First-principles data

[learned potential, on a structure that it relaxed and DFT didn't] hexagonal Ti₂WB₆ (P6/mmm), (112̄1) facet, slab: large: adsorption energy of Cl by a learned potential, on a structure that it relaxed and DFT didn't = -1.36 eV, adsorption energy of OH by a learned potential, on a structure that it relaxed and DFT didn't = -1.16 eV, adsorption energy of Cl less that of OH by a learned potential, on a structure that it relaxed and DFT didn't = -0.20 eV